Computed values

## free-standing (100) slab of tetragonal (P42/nmc) ZrO2 with 8 cation layers, indices referred to a 3.6 × 3.6 × 5.2 Å cell, 3 O adsorbed as peroxide per 37 Å² surface cell on each side
PBEsol on r2SCAN+rVV10 geometries results
remark: not checked against measurements; it may have no barrier to the lower form; rough, as the bare film leaves this phase; only metastable
peroxide formation energy per added O, referenced to the clean slab and O2 (negative = exothermic): 0.576 eV